DFT results

We ran DFT-LDA on N_{O} in Li₂PdO₂ in Immm (N doping level: 6.25%) and found that its net spin moment of the cell is 1 μB and its largest spin moment on one atom is 0.327 μB.
We ran GGA-PBEsol on B_{C} in NbMoCN in P3m1 (on 1 of 9 sublattice sites) and found that its substitution energy is 0.60 eV.